DFT results

crystal	space group	case	functional	surface energy γ [J m⁻²]
rhombohedral Ba2 Se1 Te1(112̄0) surface	R3̄m	t_film = 19.0 Å	HSE06 hybrid DFT	0.56